Computed values

At the PBE0 level, Al on Si's site next to Mg on Si's site in alpha-quartz SiO2 [P3221] (remark: the host may rearrange around Mg_Si(0)) shows a binding energy E$_{b}$ (isolated defects minus complex) for ($\mathrm{Al_{Si}}$–$\mathrm{Mg_{Si}}$)$^{-}$ formed from $\mathrm{Al_{Si}}^{-}$ + $\mathrm{Mg_{Si}}^{0}$ of 0.93 eV.

At the r²SCAN with HSE06 band edges level, N replacing S (NS) in Ag1 S2 Sc1 [No. 164] (at the defect's most favorable μ limit) shows a defect formation enthalpy with the Fermi energy at midgap of 2.39 eV.

At the r²SCAN with HSE06 band edges level, an Al interstitial ($\mathrm{Al_{i}}$) in Al1 H6 K2 Li1 [No. 166] (remark: further charges may be stable) shows a number of unpaired electrons in the +3 charge state of 0.00, a number of unpaired electrons in the +1 charge state of 0.00, a number of unpaired electrons in the 0 charge state of 1 and a number of unpaired electrons in the -1 charge state of 0.00.

At the r²SCAN with HSE06 band edges level, a H interstitial ($\mathrm{H_{i}}$) in Hf1 Mg1 N2 [No. 141] shows a (+/0) CTL above the VBM of 1.78 eV and a (+/0) CTL below the CBM of 0.00 eV.